GaAu2La2 (No. 127), (100)-oriented surface, 7.9 Å film
functional: r2SCAN+SOC
remark: doubtful
density of electronic states g(E) within roughly 0.2 eV on either side of the Fermi level: 0.845 states/eV per atom

Mg4PdAu2 (R-3m), (0001) surface, 21.9 Å film
functional: DFT-HSE06
density of electronic states g(E) within roughly 0.2 eV on either side of the Fermi level: 0.304 states/eV per atom

Mo4TaS10 (No. 8), atomically thin sheet, 2 layers
functional: rev-vdW-DF2
density of electronic states g(E) within roughly 0.2 eV on either side of the Fermi level: 0.234 states/eV per atom

Pd3Rh2 (No. 166), (10-11)-oriented surface, 9.4 Å film
functional: DFT-PBEsol
density of electronic states g(E) within roughly 0.2 eV on either side of the Fermi level: 1.707 states/eV per atom

Nb5W3 (P4/mmm), (110) surface, 9.1 Å film
functional: DFT-HSE06
density of electronic states g(E) within roughly 0.2 eV on either side of the Fermi level: 0.758 states/eV per atom

Ni7Fe3 (No. 12), (100)-oriented surface, 12.4 Å film
functional: DFT-PBEsol
density of electronic states g(E) within roughly 0.2 eV on either side of the Fermi level: 0.860 states/eV per atom
spin polarization near the Fermi level: -59.62 %
largest on-site spin moment: 3.093 Bohr magnetons

Ru3PtGeSi3, (110) film, about 11 Å thick
functional: DFT (LDA)
density of electronic states g(E) within roughly 0.2 eV on either side of the Fermi level: 0.336 states/eV per atom

Cu2Ag3 (No. 99), (110)-oriented surface, 8.1 Å film
functional: DFT-r2SCAN
remark: doubtful
density of electronic states g(E) within roughly 0.2 eV on either side of the Fermi level: 0.321 states/eV per atom

PtFe3 (No. 166), (0001)-oriented surface, 5.2 Å film
functional: DFT-PBEsol
density of electronic states g(E) within roughly 0.2 eV on either side of the Fermi level: 0.877 states/eV per atom
spin polarization near the Fermi level: -41.49 %
largest on-site spin moment: 2.932 Bohr magnetons

Al3ZnNi4 (No. 123)
functional: SG4
density of electronic states g(E) within roughly 0.2 eV on either side of the Fermi level: 0.440 states/eV per atom

Ni5Pt2Fe3 (No. 123), (110)-oriented surface, 5.5 Å film
functional: DFT-HSE06
density of electronic states g(E) within roughly 0.2 eV on either side of the Fermi level: 0.297 states/eV per atom
spin polarization near the Fermi level: -2.88 %
largest on-site spin moment: 3.415 Bohr magnetons

Ba3Al2Sn2, (100) film, about 11 Å thick
functional: DFT-PBEsol
density of electronic states g(E) within roughly 0.2 eV on either side of the Fermi level: 1.014 states/eV per atom

VUC2 (No. 62), (100)-oriented surface, 11.0 Å film
functional: DFT-r2SCAN
density of electronic states g(E) within roughly 0.2 eV on either side of the Fermi level: 0.700 states/eV per atom
spin polarization near the Fermi level: 34.04 %

La3NTeSe (No. 11), (110)-oriented surface, 7.6 Å film
functional: DFT-HSE06
density of electronic states g(E) within roughly 0.2 eV on either side of the Fermi level: 0.286 states/eV per atom

Zr3Mg (No. 59), (100)-oriented surface, 10.3 Å film
functional: MS-B86bl
density of electronic states g(E) within roughly 0.2 eV on either side of the Fermi level: 1.112 states/eV per atom

SnInSb (No. 156), (11-20)-oriented surface, 10.7 Å film
functional: DFT-HSE06
density of electronic states g(E) within roughly 0.2 eV on either side of the Fermi level: 0.351 states/eV per atom